Simulation summary

At the optB88-vdW//r2SCAN+rVV10 level, an inhibitor layer of trichloro(propyl)silane (bound by Si(nPr)Cl3 + H* → SiC3H7Cl2* + HCl) on amorphous HfO2 with 6.7 OH per nm² (1.19 nm² cell) (remark: r2SCAN+rVV10 missed its lab check on layers' densities and losses; one patch of a glass that a learned potential made) shows a reaction energy per additional molecule on increasing the coverage from 0 to 0.8 nm⁻² of -1.08 eV, a reaction energy per additional molecule on increasing the coverage from 0.8 to 1.7 nm⁻² of -0.95 eV, a reaction energy per additional molecule on increasing the coverage from 1.7 to 2.5 nm⁻² of -0.67 eV and a reaction energy per additional molecule on increasing the coverage from 2.5 to 3.3 nm⁻² of -0.27 eV.

According to ωB97M-V//r2SCAN+rVV10, an inhibitor layer of (diethylamino)trimethylsilane (bound by SiMe3(NEt2) + H* → SiC3H9* + C4H11N) on methylated amorphous SiO2 (a model of SiOCH), with 2.8 Si-CH3 and 1.4 OH per nm² (1.45 nm² cell) (remark: r2SCAN+rVV10 missed its lab check on layers' densities and losses; another form might fill its gaps; one patch of a glass that a learned potential made; the slab may have a lower form) has a reaction energy per additional molecule on increasing the coverage from 0 to 0.7 nm⁻² of -1.06 eV and a reaction energy per additional molecule on increasing the coverage from 0.7 to 1.4 nm⁻² of 0.11 eV.

At the rev-vdW-DF2//r2SCAN+rVV10 level, an inhibitor layer of butanoic acid (bound by nPrCOOH → C4H7O* + O* + ½ H2) on clean W(110) surface (1.48 nm² cell) (remark: r2SCAN+rVV10 missed its lab check on layers' densities and losses; the first product reacted further) shows a reaction energy per additional molecule on increasing the coverage from 0 to 0.7 nm⁻² of -3.80 eV, a reaction energy per additional molecule on increasing the coverage from 0.7 to 1.3 nm⁻² of -4.00 eV, a reaction energy per additional molecule on increasing the coverage from 1.3 to 2 nm⁻² of -3.97 eV, a reaction energy per additional molecule on increasing the coverage from 2 to 2.7 nm⁻² of -3.55 eV, a reaction energy per additional molecule on increasing the coverage from 2.7 to 3.4 nm⁻² of -2.55 eV and a reaction energy per additional molecule on increasing the coverage from 3.4 to 4 nm⁻² of -2.52 eV.

At the r2SCAN+rVV10 on rev-vdW-DF2 geometries level, an ordered monolayer of the thiol C11H24OS (R-SH → RS* + ½ H2, R = 11-hydroxyundecyl) on bare Co(0001) surface (remark: not checked against measurements; a small difference, which magnifies errors) shows a reaction energy per additional molecule as coverage goes from 3.81 to 4.76 nm⁻² (negative if favourable) of -2.8 eV and a reaction energy per additional molecule as coverage goes from 4.76 to 5.44 nm⁻² (negative if favourable) of -3.2 eV.

According to BEEF-vdW on rev-vdW-DF2 geometries, an ordered monolayer of the amine C18H39N (R-NH2 → RNH2*, R = octadecyl) on bare anatase TiO2(101) (remark: not checked against measurements; a small difference, which magnifies errors) has a reaction energy per additional molecule as coverage goes from 2.58 to 3.45 nm⁻² (negative if favourable) of -1.9 eV and a reaction energy per additional molecule as coverage goes from 3.45 to 5.17 nm⁻² (negative if favourable) of -1.6 eV.

At the RPBE//r2SCAN+rVV10 level, an inhibitor layer of acetone (bound by acetone → C3H5O* + ½ H2) on clean Ru(0001) surface (1.57 nm² cell) (remark: r2SCAN+rVV10 missed its lab check on layers' densities and losses) shows a reaction energy per additional molecule on increasing the coverage from 0 to 0.6 nm⁻² of 0.19 eV, a reaction energy per additional molecule on increasing the coverage from 0.6 to 1.3 nm⁻² of 0.19 eV, a reaction energy per additional molecule on increasing the coverage from 1.3 to 1.9 nm⁻² of 0.44 eV, a reaction energy per additional molecule on increasing the coverage from 1.9 to 2.5 nm⁻² of 0.32 eV, a reaction energy per additional molecule on increasing the coverage from 2.5 to 3.8 nm⁻² of 0.57 eV and a reaction energy per additional molecule on increasing the coverage from 3.8 to 4.4 nm⁻² of 1.23 eV.

At the rev-vdW-DF2 level, an ordered monolayer of the sulfonic acid C12H26O3S (R-SO3H → RSO3* + ½ H2, R = dodecyl) on bare Mo(110) (remark: not checked against measurements; a small difference, which magnifies errors) shows a reaction energy per additional molecule as coverage goes from 3.58 to 4.09 nm⁻² (negative if favourable) of -3.8 eV and a reaction energy per additional molecule as coverage goes from 4.09 to 4.77 nm⁻² (negative if favourable) of -3.7 eV.

According to optB88-vdW on rev-vdW-DF2 geometries, an ordered monolayer of the carboxylic acid C19H38O2 (R-COOH → RCOO* + H*, R = octadecyl, H* on a surface anion) on ZrO2(-111) (monoclinic, clean surface) (remark: not checked against measurements; a small difference, which magnifies errors) has a reaction energy per additional molecule as coverage goes from 2.25 to 4.51 nm⁻² (negative if favourable) of -3.8 eV.

At the optB88-vdW//r2SCAN+rVV10 level, an inhibitor layer of trimethoxy(propyl)silane (bound by Si(nPr)(OMe)3 → SiC5H13O2* + CH3O*) on bare C54-TiSi2(001) (1.57 nm² cell) (remark: r2SCAN+rVV10 missed its lab check on layers' densities and losses; sensitive to the site; the slab has a lower form) shows a reaction energy per additional molecule on increasing the coverage from 0 to 0.6 nm⁻² of -2.73 eV, a reaction energy per additional molecule on increasing the coverage from 0.6 to 1.3 nm⁻² of -2.87 eV and a reaction energy per additional molecule on increasing the coverage from 1.3 to 1.9 nm⁻² of -1.55 eV.

According to optB88-vdW//r2SCAN+rVV10, an inhibitor layer of trimethoxy(propyl)silane (bound by Si(nPr)(OMe)3 → SiC6H15O3* + ½ H2) on clean Pt(111) surface (1.67 nm² cell) (remark: r2SCAN+rVV10 missed its lab check on layers' densities and losses) has a reaction energy per additional molecule on increasing the coverage from 0 to 0.6 nm⁻² of -0.96 eV, a reaction energy per additional molecule on increasing the coverage from 0.6 to 1.2 nm⁻² of -0.89 eV, a reaction energy per additional molecule on increasing the coverage from 1.2 to 1.8 nm⁻² of -0.93 eV and a reaction energy per additional molecule on increasing the coverage from 1.8 to 2.4 nm⁻² of 0.32 eV.

According to r2SCAN+rVV10, an inhibitor layer of butanethiol (bound by BuSH + OH* → C4H9S* + H2O) on Cu2O(100) with a bridging OH density of 5.6 nm⁻², as a model of the native oxide on Cu (1.43 nm² cell) (remark: this method missed its lab check on layers' densities and losses) has a reaction energy per additional molecule on increasing the coverage from 0 to 0.7 nm⁻² of -1.26 eV, a reaction energy per additional molecule on increasing the coverage from 0.7 to 1.4 nm⁻² of -1.30 eV, a reaction energy per additional molecule on increasing the coverage from 1.4 to 2.1 nm⁻² of -1.38 eV, a reaction energy per additional molecule on increasing the coverage from 2.1 to 2.8 nm⁻² of -1.35 eV, a reaction energy per additional molecule on increasing the coverage from 2.8 to 3.5 nm⁻² of -1.25 eV and a reaction energy per additional molecule on increasing the coverage from 3.5 to 4.2 nm⁻² of -1.30 eV.

According to r2SCAN+rVV10 on rev-vdW-DF2 geometries, an ordered monolayer of the amine C8H19N (R-NH2 → RNH2*, R = octyl) on bare Cu(100) surface (remark: not checked against measurements; a small difference, which magnifies errors; at one density or more, not every molecule is bonded to the surface) has a reaction energy per additional molecule as coverage goes from 3.94 to 4.51 nm⁻² (negative if favourable) of -0.4 eV and a reaction energy per additional molecule as coverage goes from 4.51 to 5.26 nm⁻² (negative if favourable) of -1.3 eV.

At the optB88-vdW on rev-vdW-DF2 geometries level, an ordered monolayer of the thiol C8H18S (R-SH → RS* + H*, R = octyl, H* on a surface anion) on bare (0001)-oriented α-Al2O3 substrate (remark: not checked against measurements; a small difference, which magnifies errors) shows a reaction energy per additional molecule as coverage goes from 2.56 to 3.41 nm⁻² (negative if favourable) of -2.0 eV and a reaction energy per additional molecule as coverage goes from 3.41 to 5.11 nm⁻² (negative if favourable) of -2.4 eV.

According to rev-vdW-DF2//r2SCAN+rVV10, an inhibitor layer of ethanethiol (bound by EtSH → C2H5S* + ½ H2) on bare TiN(100) (1.78 nm² cell) (remark: r2SCAN+rVV10 missed its lab check on layers' densities and losses; its electronic state is in doubt) has a reaction energy per additional molecule on increasing the coverage from 5 to 5.6 nm⁻² of -0.35 eV.

At the optB88-vdW//r2SCAN+rVV10 level, an inhibitor layer of acetic acid (bound by AcOH + NH2* → C2H3O2* + NH3) on a-Si3N4 slab terminated by NH2 (4.3 nm⁻²) and NH (4.3 nm⁻²) (1.16 nm² cell) (remark: r2SCAN+rVV10 missed its lab check on layers' densities and losses; one patch of a glass that a learned potential made; the slab has a lower form) shows a reaction energy per additional molecule on increasing the coverage from 0 to 0.9 nm⁻² of -0.79 eV, a reaction energy per additional molecule on increasing the coverage from 0.9 to 1.7 nm⁻² of -0.63 eV, a reaction energy per additional molecule on increasing the coverage from 1.7 to 2.6 nm⁻² of -0.54 eV, a reaction energy per additional molecule on increasing the coverage from 2.6 to 3.4 nm⁻² of -0.57 eV and a reaction energy per additional molecule on increasing the coverage from 3.4 to 4.3 nm⁻² of -0.48 eV.

According to optB88-vdW on rev-vdW-DF2 geometries, an ordered monolayer of the thiol C10H5F17S (R-SH → RS* + H*, R = 1H,1H,2H,2H-perfluorodecyl, H* on a surface anion) on bare monoclinic WO3(001) (remark: not checked against measurements; a small difference, which magnifies errors; at one density or more, protons moved, so the layer isn't quite the equation's product) has a reaction energy per additional molecule as coverage goes from 1.84 to 3.69 nm⁻² (negative if favourable) of -2.2 eV.